First-principles data

Q: What does r2SCAN give for bromine substituting for tellurium (site 3 of 3) in Ag$_{3}$Te$_{4}$V (Pmn2$_{1}$) (on 1 of 16 sublattice sites)?
A: The net spin moment of the cell is 1.007 μB and the largest spin moment on one atom is 1.597 μB.

Q: What does r2SCAN+D3(BJ) give for W substituting for Mg in bridgmanite (MgSiO3) (Pnma) (1 in 8)?
A: The net spin moment of the cell is 2 μB and the largest spin moment on one atom is 1.082 μB.

Task: estimate the PBEsol result for Br$_{7}$ClLi$_{4}$Mn$_{2}$ (Imm2) (middle dopant pair).
Answer: net spin moment of the cell 20 μB, largest spin moment on one atom 4.475 μB and interaction energy of the pair (negative for attraction) -0.013 eV

Q: What does PBEsol give for arsenic substituting for selenium in FSeY (P6$_{3}$/mmc) (on 1 of 8 sublattice sites) (remark: doubtful)?
A: The net spin moment of the cell is 0.110 μB and the largest spin moment on one atom is 0.054 μB.